Computed values

## Cs3OBr (P63/mmc)
r²SCAN+rVV10 results
m*_DOS (electrons): 0.37 m₀
effective conduction band density of states (300 K): 5.7e+18 cm^-3
gap to the next-higher conduction band: 1.00 eV
effective mass (holes): 11 m₀
valence band DOS mass: 25 m₀
N_V (300 K): 3.1e+21 cm^-3

## RbLaSiS4 (Pnma)
r²SCAN+rVV10 results
size of the La NMR quadrupolar coupling C_Q: 43.5 MHz
frequency of the uppermost La NQR line: 8.37 MHz
electric field gradient V_zz at Si: -1.20 ×10²¹ V/m²
electric field gradient asymmetry η at the silicon nucleus: 0.38

## TiPdCu2Zn (P2_1/m)
r2SCAN results
plasma frequency: 3.06 eV
v_F,rms: 3.07 ×10⁵ m/s
figure of merit ρ_0λ: 18.2 ×10⁻¹⁶ Ω m²
minimum unscreened plasma frequency: 2.35 eV
max. plasma freq.: 3.85 eV
ρλ along the most favorable axis: 12.2 ×10⁻¹⁶ Ω m²

## La2Ir4AlSi3 (P-4m2)
r2SCAN results
mean imaginary part of the interband dielectric function from 800 to 2500 nm: 30